| Formula | Symmetry | Case | Method | Remark | Result |
|---|---|---|---|---|---|
| β-Si3N4(0001) surface terminated with 6.0 NH2 and 6.0 NH per nm² | - | band of the rock of NH2 bonded to Si (mixed with the Si-N stretch of NH2 bonded to Si; motion of the slab's own bonds; the higher in wavenumber of 2 such; 6 modes per cell) at the reacting site after the step N-MoF5* + NH3 → N-MoF4(NH2)* + HF (earlier: MoF6 binds at N-H and loses F as HF; one surface proton had also moved), cell area 1.5 nm² | rev-vdW-DF2 | such values missed their lab check in r2SCAN+rVV10; the product may have lower forms; less sure, as it couples to atoms that were held | ω_harm (intensity-weighted mean) 856 1/cm |
| α-cristobalite SiO2(101) with 4.9 single silanols per nm² | - | band of the umbrella of CH3 bonded to N (4 modes per cell) at the reacting site after the step O-H* + SiMe2(NMe2)2 → O-SiMe(NMe2)2* + CH4, 1.6 nm² cell | r²SCAN+rVV10 | such values missed their lab check in r2SCAN+rVV10; the product may have lower forms | ω_harm (intensity-weighted mean) 1454 1/cm; harmonic band position after H → D exchange 1087 1/cm |
| pristine Si(001)(2×1) | - | band of the As-H stretch of AsH2 bonded to Si (the higher in wavenumber of 2 such; one mode per cell) at the reacting site after the step AsH3(g) → AsH2* + H* (at the two atoms of one dimer (bare Si and bare Ge)), cell area 2.4 nm² | r²SCAN+rVV10 | the product may have lower forms | harmonic frequency ω 2148 1/cm; band position with Morse anharmonic correction 2068 1/cm; harmonic band position after H → D exchange 1529 1/cm |
| gaseous GaBr2I⁻ | - | doublet, anion of: dibromoiodogallium | ωB97X-D3(BJ) | - | harmonic vibrational wavenumber (mode 1 of 6, in increasing order) 58 1/cm; harmonic vibrational wavenumber (mode 2 of 6, in increasing order) 65 1/cm; harmonic vibrational wavenumber (mode 3 of 6, in increasing order) 91 1/cm; harmonic vibrational wavenumber (mode 4 of 6, in increasing order) 200 1/cm; harmonic vibrational wavenumber (mode 5 of 6, in increasing order) 244 1/cm; harmonic vibrational wavenumber (mode 6 of 6, in increasing order) 256 1/cm |
| hydroxylated α-Al2O3(0001) surface with 15.3 bridging OH groups per nm² | - | band of the C-C stretch of CH bonded to two C and Hf (mixed with the bend of CH bonded to two C and Hf; the highest in wavenumber of 4 such; one mode per cell) at the reacting site after the step O-H* + Hf(MeCp)2Me(OMe) → O-Hf(MeCp)2(OMe)* + CH4, cell area 1.4 nm² | GGA-PBEsol | such values missed their lab check in r2SCAN+rVV10; the product may have lower forms | harmonic frequency ω 1497 1/cm |
| bare monoclinic HfO2 (-111) slab | - | band of the Si-O stretch of O bonded to two Hf and Si (mixed with the skeletal bend at Si bonded to three C and O; one mode per cell) at the reacting site after the step SiMe3(NMe2) → SiMe3* + NMe2*, cell area 1.3 nm² | GGA-PBEsol | such values missed their lab check in r2SCAN+rVV10; the product may have lower forms | harmonic frequency ω 861 1/cm |
| 4H-SiC | P63mc | interstitial C next to interstitial O, 4H polytype, charge +2, Cs symmetry, local vibrational mode: the highest of 6 found about its light atoms, mainly a stretch of C-C | r²SCAN | further local modes may be missing | harmonic frequency ω 1514 1/cm; harmonic vibrational wavenumber after ¹²C → ¹³C isotopic substitution of the defect's C 1474 1/cm; harmonic wavenumber for ¹²C → ¹³C substitution at a site 1.39 Å from the C atom of the defect 1498 1/cm |